Computed values

reaction NiCp(NO)* → Ni(Cp)* + NO* on Ni/Si-terminated NiSi(111) precovered with 2.6 H per nm², in-plane cell area 1.16 nm² by rev-vdW-DF2 (remark: the layer rearranges into a higher form than its reference, and a lower one may exist) => d$_{TS}$(Ni-N), breaking bond 2.18 Å, ν$_{imag}$ of the transition state (magnitude, slab frozen) 42 1/cm, net charge on the adsorbate at the saddle point (Bader partitioning) -1.55 e, E$_{ZPE}$(TS) − E$_{ZPE}$(IS) -0.03 eV